DFT results

Crystal	Symmetry	System	Theory	Remark	Change in the work function from the clean surface's [eV]
Cu	Fm-3m	solute Ag on the (100) surface, unreconstructed, with the step along [011], on the vicinal (9 -1 1) surface with terraces 11.4 Å wide, one Ag per 7.6 Å of step, with Ag as an adatom on the terrace	DFT-PBEsol	converged only to about 0.04 eV	-0.30
Mo	Im-3m	solute W on the (110) surface, unreconstructed, with the step along [1-11], on the vicinal (5 4 -1) surface with terraces 11.5 Å wide, one W per 8.1 Å of step, with W in place of a step-edge Mo atom	DFT-PBEsol	converged only to about 0.04 eV	0.04
cubic Ni	Fm-3m, #225	solute Cd on the (100) surface, (9 -1 1) vicinal slab, no reconstruction, steps ∥ [011], terraces 11.0 Å across, 1 Cd/7.3 Å of step, Cd-for-Ni substitution in the surface layer at the step foot	DFT-PBEsol	converged only to about 0.04 eV	-0.03
Ru	P63/mmc	adsorbed atomic Cl on the (0001) surface, unreconstructed, with the A step (close-packed, with a square microfacet), on the vicinal (01-19) surface with terraces 10.5 Å wide on average, between A and B steps in turn, one Cl per 8.1 Å of step, with Cl in the terrace's middle, in an fcc hollow, bonded to 3 Ru of the terrace	DFT-PBEsol	converged only to about 0.04 eV	-0.08